DFT results

At the rVV10 level, Mg3Sc4Hf [P4/mmm, tetragonal] shows a N(E) within ~0.2 eV of EF of 1.182 states/eV per atom. At the vdW-DF2 level, Ni3Sn-type LaAl3 [P63/mmc] shows a cell volume per atom of 23.7 Å³/atom. According to HSE06, V2Mn3 [Fmmm, orthorhombic] has a calculated energy band gap of 0.00 eV. According to r2SCAN, Ba3Sc2ZrS9 [P-3m1, trigonal] has a density of 3.876 g/cm3, a nearest-neighbor distance averaged over all atoms of 2.706 Å, a unit-cell parameter a of 7.084 Å, a cell parameter along the c axis of 8.692 Å and an average distance d_avg from S to the 2 nearest atoms of 2.506 Å. According to r2SCAN, ordered GaP0.5As0.25Sb0.25 [P3m1, trigonal] (uniaxial strain ε = +1% along [1-100]) has a mean lateral strain ε_lat of -0.224 %. According to PBEsol+D3, Sr2CaO2ClBr [I4mm] has an E_form of -2.90 eV atom⁻¹. At the HSE12 level, LiCuSc2Te4 [I-42m, tetragonal] shows an elastic modulus C33 of 42.85 GPa, an elastic modulus C44 of 10.92 GPa, a VRH Poisson's ratio of 0.383, a longitudinal acoustic velocity (polycrystalline average) of 3.272 km s⁻¹, a polycrystalline transverse sound velocity of 1.424 km s⁻¹ and a Debye temperature from elastic wave velocities of 150.7 K. At the LDA level, Hf3TaC2N2 [Cmmm, orthorhombic] shows an E_form of -1.50 eV atom⁻¹. According to r2SCAN+SOC, ScRhCuAu [Pmmm, orthorhombic] has a cell volume per atom of 15.2 Å³/atom. At the r2SCAN-L level, Au2GaSb [R3m, rhombohedral] shows a cell volume per atom of 21.9 Å³/atom. According to LDA, RbSrH2F [P4/mmm, tetragonal] has an elastic modulus C13 of 12.09 GPa, an elastic modulus C33 of 121.8 GPa, an elastic modulus C44 of 12.42 GPa, a VRH Poisson's ratio of 0.257, a longitudinal acoustic velocity (polycrystalline average) of 4.126 km s⁻¹ and a polycrystalline transverse sound velocity of 2.360 km s⁻¹. According to mBJ, ordered Mg0.8Zn0.2Se [R3m, rhombohedral] (uniaxial strain ε = -1.5% along [1-100]) has a calculated direct band gap of 3.217 eV. At the LDA+U level, Ti3TaO [Pm-3m, cubic] shows a N(E) within ~0.2 eV of EF of 0.474 states/eV per atom. At the HSE06 level, Tl4PI [R-3m, rhombohedral] (cell parameters taken from Cs4PI) shows a lowest zone-centre optic mode frequency (negative when imaginary) of -90.33 1/cm. According to PET-OMAD-S (machine-learned potential), ordered Zr0.5Hf0.5N [P-6m2, hexagonal] has a cell volume per atom of 11.5 Å³/atom. According to r2SCAN, CdSnO2 [I-42d, tetragonal] (remark: without LO-TO splitting) has a highest-frequency Γ mode without LO–TO splitting of 430 1/cm. According to PBEsol, PbCd3Se2Te2 [Amm2, orthorhombic] has a lowest zone-centre optic mode frequency (negative when imaginary) of 19.37 1/cm. According to HSE06+D3(BJ), TaWS2Se2 [P3m1, trigonal] (+1% equibiaxial strain in (0001)) has a calculated energy band gap of 0.00 eV. According to r2SCAN, ZrPdAuSn [F-43m] has a N(E) within ~0.2 eV of EF of 0.361 states/eV per atom and an average electron speed at the Fermi level of 6.745 10⁵ m/s. According to LDA, Li7TaO6 [R3] has a cell volume per atom of 8.9 Å³/atom. According to HSE06, YAgZrS4 [Imma, orthorhombic] has a calculated energy band gap of 1.47 eV. According to BEEF-vdW, SrMgIn2Al [I-4m2, tetragonal] has a product of resistivity and electron mean free path along the c direction of 47.35 10⁻¹⁶ Ω m². According to PBEsol, InZn [C2/m, monoclinic] has a N(E) within ~0.2 eV of EF of 0.353 states/eV per atom, an average electron speed at the Fermi level of 13.31 10⁵ m/s, an isotropically averaged Drude plasma energy of 10.02 eV and a direction-averaged ρλ of 7.373 10⁻¹⁶ Ω m². According to PET-OMAD-S (machine-learned potential), Ag5In [P-62m, hexagonal] has a GH of 28.04 GPa, a Hill-averaged Young's modulus of 77.28 GPa, an elastic modulus C11 of 143.7 GPa, an elastic modulus C12 of 96.42 GPa, an elastic modulus C13 of 77.12 GPa and an elastic modulus C33 of 161.0 GPa. According to PBEsol, LiHfNO [Pmmn] has a static dielectric constant of 30.7. According to WC, Hf2PdTe6 [R-3, rhombohedral] (remark: doubtful: it includes the strain energy of another functional's geometry) has a ΔE_mix vs. P-3m1 PdTe2 and P-3m1 HfTe2 of 82.05 meV/atom. At the r2SCAN level, MgZn2O3 [I4/mmm, tetragonal] (+0.75% equibiaxial strain in (001)) shows an energy relative to the unstrained structure of 0.880 meV/atom and a direction-averaged in-plane stress σip (positive for tension) of 1.978 GPa. According to r2SCAN, TiNi2In [Fm-3m, cubic] (remark: without LO-TO splitting) has a highest-frequency Γ mode without LO–TO splitting of 228 1/cm. According to PBEsol, ordered Mg0.5Cd0.5O [R3m, rhombohedral] has an E_form of -1.79 eV atom⁻¹. According to PBEsol, Ti2S3 [Immm, orthorhombic] has a calculated energy band gap of 0.00 eV. At the LDA level, Nb (+2% biaxial strain parallel to (001), zero out-of-plane strain) shows a N(E) within ~0.2 eV of EF of 1.575 states/eV per atom, an average electron speed at the Fermi level of 5.425 10⁵ m/s, an energy relative to the unstrained structure of 17.54 meV/atom and a direction-averaged in-plane stress σip (positive for tension) of 7.704 GPa. At the LDA level, IBr [P21/c] (at 3 GPa) shows a cell volume per atom of 29.0 Å³/atom.